InAl5As6 (indium aluminum arsenide) [P3m1], shear strain of +1.2% between the [1-100] and [11-20] directions
functional: PBEsol
remark: doubtful
static dielectric constant: 12.5

CaAgGaSb2 (calcium silver gallium antimonide) [P3m1]
functional: SCAN
remark: doubtful: it includes the strain energy of another functional's geometry
formation energy: -0.37 eV/atom

Cd2ZnSeTe2 [P3m1], -0.8% biaxial strain in the (10-10) plane
functional: Stillinger-Weber (force field)
energy relative to the unstrained cell: 1.012 meV/atom
mean in-plane stress, positive in tension: -0.686 GPa

Sc3Al2N5 (scandium aluminum nitride) [R-3m], uniaxially strained by +1.5% along [11-20]
functional: PBE
energy relative to the unstrained cell: 2.391 meV/atom
uniaxial stress, positive in tension: 5.074 GPa

germanium(II) sulfide, 2D sheet, +2.4% in-plane uniaxial strain perpendicular to the shortest lattice vector, other dimensions fixed
functional: PBEsol
energy relative to the unstrained cell: 1.593 meV/atom
uniaxial stress, positive in tension: 0.555 N/m

rock-salt indium mononitride [Fm-3m]
functional: LDA
shear modulus (Hill average): 109.6 GPa
Young's modulus (Hill average): 275.4 GPa
elastic constant C11: 305.5 GPa
elastic constant C12: 130.2 GPa
elastic constant C44: 127.3 GPa
Poisson's ratio (Hill average): 0.257

CGe7Si8 [C2]
functional: r2SCAN
calculated band gap: 0.60 eV

Ti3Co2Al2 [C2/m]
functional: MACE-MPA-0 (machine-learned potential)
volume: 14.3 Å³/atom

Cu2ScAlO4 [P-3m1]
functional: AM05
volume: 11.3 Å³/atom

caustic soda [Pbcm]
functional: SevenNet-0 (machine-learned potential)
elastic Debye temperature: 467.1 K

calcium magnesium nitride [P-3m1]
functional: PBEsol
elastic constant C13: 56.03 GPa
elastic constant C33: 175.1 GPa
elastic constant C44: 92.98 GPa
Poisson's ratio (Hill average): 0.210
longitudinal speed of sound in a polycrystal: 8.430 km/s
transverse speed of sound in a polycrystal: 5.109 km/s

Ti8Si5Ge3 [Pm], +2% uniaxial strain along [010]
functional: PBEsol
density of states within about 0.4 eV of the Fermi level: 0.694 states/eV per atom
energy relative to the unstrained cell: 2.603 meV/atom
uniaxial stress, positive in tension: 2.342 GPa

Bi2GeS2Te2 [I-4m2], P = 8 GPa
functional: PET-MAD-S 1.6 (machine-learned potential)
volume: 25.0 Å³/atom

manganous sulfide [R-3m], using the MnSe cell parameters
functional: PBE0
largest spin moment on one atom: 4.533 μB
expt.: unstrained MnS (α, Fm-3m): ordered moment = 5 μB (for Mn, low temperature, neutron diffraction)

Sc2AlN3 (scandium aluminum nitride) [P-3m1], uniaxially strained by -1.2% along [0001]
functional: GLLB-SC
calculated band gap: 1.74 eV

NbNBr [P3m1]
functional: rev-vdW-DF2
density of states within about 0.2 eV of the Fermi level: 1.149 states/eV per atom

fluorite-type tin(IV) oxide
functional: vdW-DF-cx
calculated band gap: 0.00 eV
expt.: SnO2 (P42/mnm): band gap = 3.7 eV (n-type)

GeSi13 [R3]
functional: LDA
hole mass (harmonic mean over directions): 0.218 m_e

Nb2WReS8 (niobium tungsten rhenium sulfide) [P3m1]
functional: PBE+D3(BJ)
formation energy: -0.93 eV/atom

intermetallic NiPtCu6 [Fm-3m]
functional: r2SCAN
formation energy: -0.05 eV/atom

VTaC2 (vanadium tantalum carbide) [R-3m]
functional: PBE
volume: 10.2 Å³/atom

NaInRe2O8 [I-4], on the lattice of NaAuRe2O8
functional: PBEsol
mean distance to the nearest neighbour: 1.868 Å
mean distance from the In site to its 8 nearest neighbours: 2.574 Å

wurtzite aluminium antimonide, -2.25% (10-10) biaxial strain, out-of-plane dimension fixed
functional: PBEsol
mean distance to the nearest neighbour: 2.627 Å
shortest distance from Sb to its first shell of neighbours: 2.627 Å
longest distance from Sb to its first shell of neighbours: 2.637 Å

CsRb3Se6 (cesium rubidium selenide) [Cm]
functional: HSE06@PBE
calculated smallest direct gap: 1.539 eV